Simulation summary

r2SCAN+rVV10 predicts that Ce4S4Te3 (C2/m, #12) has an absolute value of the spin moment μ_S at the Ce site (SOC included) of 0.99 μ_B.
r2SCAN+rVV10 predicts that Pb2Cu(OH)4Cl2 (P4mm) has an absolute value of the spin moment μ_S at the Cu site (SOC included) of 0.69 μ_B.
r2SCAN meta-GGA predicts that BiPuO4 (I41/amd) has an absolute value of the spin moment μ_S at the Pu site (SOC included) of 3.03 μ_B and a spin contribution to the total magnetic moment with SOC of 2.87 μB per formula unit.
r2SCAN+U predicts that F7TiU (P21, #4) has an absolute value of the spin moment μ_S at the U site (SOC included) of 1.58 μ_B, an absolute value of the spin moment μ_S at the Ti site (SOC included) of 0.70 μ_B and a spin contribution to the total magnetic moment with SOC of 2.88 μB per formula unit.